Computed values

Compound	Case	Functional	Remark	Total electron-impact ionization cross section at 200 eV [Å²]	Total electron-impact ionization cross section at 500 eV [Å²]	Total electron-impact ionization cross section at 1000 eV [Å²]
gaseous CF3COF	name: trifluoroacetyl fluoride	binary-encounter-Bethe (BEB) theory on G0W0 levels//ωB97X-D3(BJ)	not checked against measurements	8.04	5.37	3.43
gaseous POCl3	name: phosphoryl chloride	binary-encounter-Bethe (BEB) theory on G0W0 levels//ωB97X-D3(BJ)	not checked against measurements	10.5	6.14	3.71
gaseous GeH2FCl	name: chlorofluorogermane	binary-encounter-Bethe (BEB) theory on G0W0 levels//ωB97X-D3(BJ)	not checked against measurements	6.36	3.78	2.30
gaseous CH3CHF2	name: 1,1-difluoroethane	binary-encounter-Bethe (BEB) theory on G0W0 levels//ωB97X-D3(BJ)	not checked against measurements	6.30	4.00	2.51
gaseous SiO2	name: silicon dioxide	binary-encounter-Bethe (BEB) theory on G0W0 levels//ωB97X-D3(BJ)	not checked against measurements	4.80	2.95	1.82